Calculated properties

Cs2Pb(SO4)2 in No. 166 was studied in r²SCAN, where its minimum S–O interatomic distance equals 1.47 Å, its minimum Pb–O interatomic distance equals 2.66 Å and its minimum Cs–O interatomic distance equals 2.91 Å.

Within r²SCAN, Pt5Cu6Ag in No. 65 is found to have a minimum Pt–Cu interatomic distance of 2.62 Å and a minimum Cu–Ag interatomic distance of 2.64 Å.

Within r2SCAN+rVV10, TlPuI4 in No. 12 is found to have a minimum Pu–I interatomic distance of 3.05 Å and a minimum Tl–I interatomic distance of 3.46 Å.

K3UI2Br6 in C2/m was studied in r2SCAN+U, where its minimum U–Br interatomic distance equals 2.70 Å and its minimum K–I interatomic distance equals 3.38 Å.

Within r²SCAN, Cu12Ga3Si in No. 123 is found to have a nearest-neighbour Cu–Cu distance of 2.52 Å, a minimum Cu–Si interatomic distance of 2.52 Å and a minimum Cu–Ga interatomic distance of 2.57 Å.

Within r²SCAN, Sr2PdGa5 in No. 63 is found to have a minimum Pd–Ga interatomic distance of 2.52 Å, a nearest-neighbour Ga–Ga distance of 2.60 Å and a minimum Sr–Ga interatomic distance of 3.19 Å.

RbBeH3 in No. 14 was studied in r²SCAN, where its minimum Be–H interatomic distance equals 1.42 Å and its minimum Rb–H interatomic distance equals 2.90 Å.

Within r²SCAN, Y2Pd4InGa3 in No. 115 is found to have a minimum Pd–Ga interatomic distance of 2.45 Å, a minimum Pd–In interatomic distance of 2.69 Å and a minimum Y–Pd interatomic distance of 3.10 Å.

La2RuSn4 in No. 38 was studied in r²SCAN, where its minimum Ru–Sn interatomic distance equals 2.58 Å, its nearest-neighbour Sn–Sn distance equals 3.04 Å and its minimum La–Sn interatomic distance equals 3.30 Å.

Within r2SCAN+rVV10, K2ZnGeTe4 in No. 121 is found to have a minimum Ge–Te interatomic distance of 2.61 Å, a minimum Zn–Te interatomic distance of 2.69 Å and a nearest-neighbour K–K distance of 3.47 Å.

Ti3Ag2In3 in Immm was studied in r²SCAN, where its minimum Ag–In interatomic distance equals 2.87 Å, its minimum Ti–Ag interatomic distance equals 2.91 Å, its nearest-neighbour Ti–Ti distance equals 2.92 Å and its minimum Ti–In interatomic distance equals 2.96 Å.

CaVO3 in No. 15 was studied in r2SCAN+U, where its minimum V–O interatomic distance equals 1.85 Å and its minimum Ca–O interatomic distance equals 2.38 Å.

SrCa2Pd7B2 in No. 166 was studied in r²SCAN, where its minimum Pd–B interatomic distance equals 2.16 Å, its nearest-neighbour Pd–Pd distance equals 2.76 Å, its minimum Sr–Pd interatomic distance equals 3.14 Å and its minimum Ca–Pd interatomic distance equals 3.21 Å.

Within r²SCAN, BaMgAu in No. 129 is found to have a minimum Mg–Au interatomic distance of 2.81 Å and a minimum Ba–Au interatomic distance of 3.44 Å.

Sr5Rh2Bi in No. 140 was studied in r²SCAN, where its nearest-neighbour Rh–Rh distance equals 2.67 Å, its minimum Sr–Rh interatomic distance equals 3.13 Å and its minimum Sr–Bi interatomic distance equals 3.56 Å.

Within r²SCAN, ScMg2Cu in No. 63 is found to have a minimum Mg–Cu interatomic distance of 2.67 Å and a minimum Sc–Cu interatomic distance of 2.70 Å.